Calculated properties

formula	space group	functional	wavenumber of the highest-lying longitudinal polar phonon [cm-1]
F5O2Sn	C2, #5	r2SCAN+rVV10 and HSE06	1804
CrMg14O16Zn	Pmmm, #47	r2SCAN+U and HSE06	718